* copper aluminate (space group Imma), double counting: following, bands: pbesol, kelvin: 600: PBEsol+DMFT at 600 K with no U on the anions, paramagnetic largest long-time local moment (z component, paramagnetic DMFT) 0.83 μB, largest unscreened (instantaneous) local moment along one axis within DMFT 0.92 μB